{"compound": "Y2RhZn", "space_group": "No. 123", "system": "-1.5% biaxial strain in the (001) plane", "method": "r2SCAN", "density of electronic states g(E) within roughly 0.2 eV on either side of the Fermi level [states/eV per atom]": 0.630}
{"compound": "WMoTe4", "space_group": "No. 164", "system": "+1.6% biaxial strain in the (0001) plane", "method": "GLLB-SC", "remark": "doubtful", "hole eff. mass (directional harmonic avg.) [m0]": 1.461}
{"compound": "CsGaS2-mC16", "system": "+1% uniaxial strain along [010], other dimensions held", "method": "HSE06@PBE", "calculated VBM–CBM gap [eV]": 4.01}
{"compound": "Cd2STe", "space_group": "No. 160", "method": "PET-OMat-S (machine-learned potential)", "remark": "without LO-TO splitting", "highest phonon wavenumber at q = 0 (without LO–TO splitting) [cm⁻¹]": 240}
{"compound": "AlBN2", "space_group": "No. 160", "method": "r2SCAN", "remark": "doubtful", "hole eff. mass (directional harmonic avg.) [m0]": 0.670}
{"compound": "CdHgZn2Te4", "space_group": "No. 156", "method": "LDA", "calculated VBM–CBM gap [eV]": 0.32}
{"compound": "GaN (gallium nitride)", "lab value": "band gap 3.44 eV (hexagonal, 298 K)", "method": "PBEsol", "calculated smallest valence-to-conduction band gap at the same k-point [eV]": 1.664}
{"compound": "MgSn3O4", "space_group": "No. 99", "method": "PBE+D3(BJ)", "formation energy per atom [eV/atom]": -1.59}
{"compound": "W4Se7S", "space_group": "No. 8", "system": "+0.75% shear strain between [001] and [010]", "method": "PBE+D3(BJ)", "hole eff. mass (directional harmonic avg.) [m0]": 0.821, "total energy per atom referenced to zero strain [meV/atom]": 0.290, "shear stress [GPa]": 0.631}
{"compound": "rock-salt AgCl", "space_group": "Fm-3m", "system": "+1.5% uniaxial strain along [110]", "lab value": "unstrained AgCl (Fm-3m): band gap 3.2 eV (indirect)", "method": "GW (G0W0@PBE)", "calculated VBM–CBM gap [eV]": 2.12}
{"compound": "MnAl2Te4", "space_group": "No. 42", "system": "-2.4% biaxial strain in the (001) plane, other dimensions held", "method": "PBEsol", "magnetic moment per atom [μB/atom]": 0.00}
{"compound": "CrTiNbN3", "space_group": "No. 156", "method": "PBE", "magnetic moment per atom [μB/atom]": 0.40}